Calculated properties

RPBE predicts that the coincidence interface of Al3Sc(111) with Ta-terminated WC-type TaN(0001) (domain-matched at 1:4 surface unit cells, 0° twist, TaN carrying strains of -1.6% and -1.6%) (remark: not checked against measurements; an idealized interface; its electronic or magnetic state is unsure) has a work of cleaving inside the Al₃Sc, leaving its interfacial layer attached of 2.33 J m⁻².